DFT results

Within DFT (PBEsol), Ga2BAl3N6 (P31m) (+1% biaxial strain in the (0001) plane) is found to have an atomic volume of 10.0 Å^3/atom. N2 Nb1 Zr1 (P-6m2) (+2.4% [11-20] uniaxial strain) was studied in DFT (PBE), where its lattice constant c equals 5.550 Å, its calculated density equals 7.651 g/cm3, its mean nearest-neighbour (NN) spacing equals 2.225 Å, its distance from zirconium to the closest atom in its first coordination shell equals 2.283 Å, its longest center-to-vertex distance in the Zr coordination polyhedron equals 2.307 Å and its average lateral strain equals -0.546 %. Al4 Pd4 Sr1 Zr1 (P4mm) was studied in rev-vdW-DF2, where its DOS within ~0.2 eV of E_F equals 0.622 states/eV per atom. ordered Ta0.5Nb0.5C (Fd-3m) was studied in DFT (PBEsol), where its DOS within ~0.4 eV of E_F equals 0.330 states/eV per atom and its energy relative to the R-3m ordering equals -0.043 meV per atom. Within PET-OMAD-S (machine-learned potential), Mo1 N2 Ta1 (Imm2) (+2.4% strain along [010], no Poisson relaxation) is found to have a strain-induced change in total energy of 12.37 meV per atom and a stress along the uniaxial loading direction (positive for tension) of 15.97 GPa. Fe2 Hf1 O6 Ti1 (R3) (pressurized to 3 GPa) was studied in MACE-MPA-0 (machine-learned potential) (remark: doubtful: it relaxed to a cell whose proportions differ from the given one's by over 8%), where its atomic volume equals 11.3 Å^3/atom. Nb1 Pt1 Te4 (P2/m) (pressurized to 4.5 GPa) was studied in DFT (r2SCAN), where its DOS within ~0.2 eV of E_F equals 0.602 states/eV per atom. Ag1 O1 S1 Y1 (Pmm2) was studied in SevenNet-0+D3(BJ) (machine-learned potential) (remark: without LO-TO splitting), where its ω_max(Γ) equals 363 cm⁻¹.